MoW2S9 (Cmmm) | PET-OMAD-S (machine-learned potential) | G$_{VRH}$: 35.05 GPa | Hill-averaged Young's modulus: 90.70 GPa | ν$_{H}$: 0.294 | polycrystalline longitudinal sound velocity: 5.580 km s⁻¹ | transverse wave speed c$_{T}$ in a polycrystalline solid: 3.015 km s⁻¹ | θ$_{D}$ from elastic constants: 334.0 K